Relaxed structures from a DFT study of the reaction SiH3CH3* → SiH2CH3* + H* on Si-terminated IrSi(011) (axes b < a < c) precovered with 8.9 CH3 per nm²

They can include metastable forms and reference structures, such as a clean host or a free molecule. Learned potentials proposed many of the starting structures, and made any amorphous part.

A slab (C14H42Ir48Si48), relaxed in rev-vdW-DF2 with the first 48 atoms held:
152
Lattice="13.176 0 0 -5.5698 11.9409 0 0 0 25" pbc="T T F"
Si 6.923 2.416 6
Si -0.296 2.818 6
Si 2.237 5.401 6
Si 8.194 5.803 6
Si -2.449 8.386 6
Si 3.507 8.788 6
Si 6.04 11.371 6
Si -1.179 11.774 6
Ir 0.398 0.6 6.788
Ir 4.62 2.107 6.788
Ir 8.888 3.585 6.788
Ir -0.066 5.092 6.788
Ir 4.201 6.571 6.788
Ir 8.423 8.078 6.788
Ir -0.485 9.556 6.788
Ir 3.737 11.063 6.788
Ir 6.696 0.194 7.05
Ir 10.963 1.672 7.05
Ir 2.009 3.179 7.05
Ir 6.277 4.657 7.05
Ir -2.677 6.164 7.05
Ir 1.59 7.643 7.05
Ir 5.812 9.15 7.05
Ir -3.096 10.628 7.05
Si 2.703 0.961 7.837
Si 8.66 1.364 7.837
Si 11.193 3.947 7.837
Si 3.973 4.349 7.837
Si 6.506 6.932 7.837
Si -0.713 7.334 7.837
Si 1.82 9.917 7.837
Si 7.777 10.319 7.837
Si 12.434 0.724 8.916
Si 5.215 1.126 8.916
Si 7.747 3.709 8.916
Si 0.528 4.111 8.916
Si 3.061 6.694 8.916
Si 9.018 7.096 8.916
Si -1.625 9.68 8.916
Si 4.331 10.082 8.916
Ir 10.131 0.415 9.704
Ir 1.222 1.894 9.704
Ir 5.444 3.401 9.704
Ir 9.712 4.879 9.704
Ir 0.758 6.386 9.704
Ir 5.025 7.864 9.704
Ir -3.929 9.371 9.704
Ir 0.339 10.849 9.704
Ir 7.505 1.485 9.926
Ir 11.789 2.949 9.934
Ir 2.817 4.468 9.941
Ir 7.111 5.937 9.939
Ir -1.87 7.438 9.926
Ir 2.42 8.922 9.928
Ir 6.617 10.448 9.924
Ir -2.256 11.906 9.871
Si -4.537 11.603 10.628
Si 3.499 2.26 10.684
Si 9.514 2.632 10.69
Si -1.194 5.25 10.694
Si 4.833 5.614 10.677
Si 7.285 8.242 10.657
Si 0.148 8.6 10.677
Si 2.61 11.228 10.681
Si -3.282 8.346 11.809
Si 0.092 2.028 11.859
Si 6.046 2.446 11.856
Si 8.62 5.011 11.88
Si 1.358 5.419 11.877
Si 3.901 7.989 11.869
Si -0.786 10.964 11.874
Si 5.12 11.403 11.876
Ir -3.105 10.671 12.392
Ir 6.69 0.25 12.612
Ir 2 3.199 12.647
Ir 6.343 4.671 12.645
Ir 1.643 7.667 12.646
Ir -1.022 8.683 12.645
Ir 5.798 9.198 12.624
Ir 7.461 11.683 12.602
Ir 4.071 1.262 12.665
Ir 11.017 1.694 12.672
Ir 8.384 2.718 12.679
Ir -0.625 4.266 12.681
Ir 3.685 5.688 12.658
Ir -2.675 6.227 12.723
Ir 7.856 7.245 12.653
Ir 3.153 10.217 12.667
Si 8.213 9.493 13.287
Si 9.024 0.5 13.629
Si 1.834 0.836 13.577
Si 4.343 3.5 13.62
Si -0.325 6.502 13.641
Si 5.586 6.902 13.616
Si 0.844 9.909 13.597
Si 10.278 3.928 13.659
C 6.131 0.813 14.608
C 7.121 4.447 14.629
C 11.815 1.484 14.661
C 1.461 3.703 14.661
C -3.157 6.943 14.704
C 2.405 7.578 14.654
H 3.283 8.226 14.731
C 5.603 9.787 14.684
H 5.717 10.869 14.746
H 5.048 0.664 14.797
H 6.354 1.869 14.765
H -0.516 2.162 14.793
H 7.479 3.42 14.836
H 0.368 3.827 14.778
H 7.971 5.12 14.762
H -2.931 8.018 14.778
H 12.191 0.469 14.867
H 1.909 4.666 14.925
H 2.726 6.556 14.922
H 8.946 6.822 14.931
H 4.615 9.54 15.093
H 6.37 9.325 15.321
H 6.657 0.233 15.364
H 11.065 1.711 15.416
H 1.77 2.955 15.394
H 6.378 4.68 15.389
H 1.676 7.901 15.397
C 0.381 9.915 15.448
C 9.041 0.29 15.531
C 1.821 0.535 15.465
C 4.324 3.375 15.53
C -0.248 6.306 15.543
H -2.596 6.41 15.47
C 5.523 6.911 15.527
C 10.147 3.887 15.569
H -0.473 10.594 15.585
H -3.954 11.403 15.593
H 0.039 8.915 15.73
H 3.675 2.545 15.827
H -0.86 5.446 15.838
H 2.871 11.35 15.792
H 10.049 0.116 15.921
H 2.807 0.738 15.912
H 9.577 3.003 15.88
H 5.076 5.98 15.894
H 0.769 6.122 15.901
H 6.539 6.998 15.944
H 4.925 7.735 15.926
H 1.06 1.101 16.02
H 5.311 3.183 15.961
H 11.139 3.829 16.039
H 3.92 4.291 15.985
H 9.631 4.765 15.968
H 8.616 1.161 16.052
H -0.642 7.187 16.069
H 1.181 10.213 16.142
